Task: estimate the r2SCAN result for TiNi2ZnAl4 (I4/mmm).
Answer: unscreened free-carrier plasma energy ħω_p 3.86 eV, unscreened plasma energy (minimum over polarisation directions) 3.23 eV, lowest plasmon energy 16.99 eV, solar-weighted absorptance of an optically thick sample 46 %, visible transmittance T_vis at a film thickness of 10 nm 24 % and spectral width of the hyperbolic regime 0.00 eV